Computed values

Q: What does RPBE ΔSCF on r2SCAN+rVV10 geometries give for a surface Co atom (bonded to 7 Si, and to In of the adsorbate; 0.6 Å below the adsorbate-free surface's top heavy atom) beside reacted InCl3 (split into Cl2In (on Co and Si) and Cl (on Co and Si)) on adsorbate-free CoSi$_{2}$(111) cut to expose an intact Si-Co-Si sandwich layer (adsorption density 0.91 nm⁻²) (remark: its lab check passed, but had no case like this; other products may be lower)?
A: The Co 2p3/2 relative binding energy (substrate line set to zero) is -0.15 eV.

Q: What does r2SCAN ΔSCF on r2SCAN+rVV10 geometries give for a surface Co atom (bonded to 9 Co, and to 2 C of the adsorbate; 0.1 Å above the adsorbate-free surface's top heavy atom) beside intact adsorbed hexafluorobutadiene on bare (0001)-oriented cobalt surface (adsorption density 1.19 nm⁻²) (remark: its lab check passed, but had no case like this; about the mean of a spin-split line)?
A: The Co 2p3/2 relative binding energy (substrate line set to zero) is 0.11 eV, the initial-state contribution to the Co 2p3/2 core-level shift relative to the substrate peak is -0.16 eV and the final-state (screening) contribution to the Co 2p3/2 binding energy shift from the substrate line is 0.27 eV.